DFT results

DFT (PBEsol) gives a neutral missing Se atom (next to 2 Cd and 2 Zn) in Cd2HgSe6Zn3 in Cm (cell size N_atoms = 36) a computed widest gap in the density of states around EF of 0.973 eV and a computed energy gap between occupied and unoccupied states of 0.973 eV. DFT (r2SCAN) gives Si substituting for Te in HgTe in F-43m (1 in 27) an a-axis lattice constant of 6.548 Å, an average distance from the dopant site to its 4 nearest neighbors of 2.474 Å and a relative change in volume per atom of -1.298 %. DFT (PBEsol) gives a Zn-on-Ga substitution in GaGeN2Ti4 in P-6m2 (substitution level 1/4) a density of states within about 0.4 eV of the Fermi energy of 0.475 states/eV per atom. DFT (PBEsol) predicts that Na2SnICl3 in Amm2 has a CBM effective mass of 0.49 m_e.